Formula  Symmetry  Case  Functional  Electron affinity [eV]
Mg2CdZn3O6  P31m  (10-10) surface, 14.9 Å film  DFT-PBEsol  4.31